First-principles data

When an As atom occupying an Al lattice site (next to 9 Al and 3 Mn) in Mn5Al8 [R3m, #160] (1 out of 16) is calculated with DFT (PBEsol), the energy of substitution is 0.54 eV.

We ran DFT (LDA) on a (11-20) slab of ordered YTe0.5S0.5 [P6_3/mmc, #194] (6.0 Å thick layer) and found that its workfunction is 3.35 eV.

When Ba2Ga3Ge [P6/mmm, #191] is calculated with DFT (r2SCAN), the calculated band gap Eg is 0.00 eV.

We ran vdW-DF2 on BePbSb2 [I-42d] and found that its DOS near EF (about ±0.4 eV) is 0.272 states/eV per atom.

When RuNi3Al4 [P4/mmm, #123] is calculated with DFT (r2SCAN), the ΔHf is -0.70 eV atom⁻¹.

When a neutral Sc vacancy (site 2 of 4) in YSc4AlN6 [Pm] (24-atom cell) is calculated with DFT (r2SCAN) (remark: doubtful: the moment doesn't fit the electron count, so bands are partly filled on this k-mesh), the cell spin magnetic moment is 1.758 μB and the highest spin magnetic moment among all atomic sites is 0.337 μB.

When neutral Li at an interstitial site in CaB2NbO6 [R-3, #148] (supercell size: 40 atoms) is calculated with DFT (r2SCAN), the DOS near EF (about ±0.4 eV) is 0.639 states/eV per atom.

We ran r2SCAN+D3(BJ) on Ga3AlBAs5 [Cm, #8] and found that its directionally averaged hole effective mass (harmonic mean) is 0.170 mₑ.

When HfV2MoO6 [R3] is calculated with PBEsol+DMFT, the maximum PM-phase persistent d-shell moment is 2.494 μB and the maximum instantaneous local moment of a d shell is 2.709 μB.

When neutral N at an interstitial site in ordered NbS0.5Se1.5 [P-6m2, #187] (supercell size: 36 atoms) is calculated with DFT (r2SCAN), the DOS near EF (about ±0.4 eV) is 0.580 states/eV per atom.

In the lab, undoped Cu2ZnGeS4 (kesterite, I-4) shows a band gap of 1.85 eV (direct). We ran hybrid DFT (HSE06) on a P atom occupying a Ge lattice site in kesterite-type copper zinc germanium sulfide (1 out of 5) and found that its calculated maximum gap around the Fermi energy is 0.823 eV, its calculated highest occupied to lowest unoccupied eigenvalue gap is 0.536 eV, its cell spin magnetic moment is 0.998 μB and its highest spin magnetic moment among all atomic sites is 0.118 μB.

We ran r2SCAN+SOC on a (100) slab of V3Mo8 [C2/m, #12] (9.4 Å thick layer) and found that its surface energy γ is 3.28 J/m2.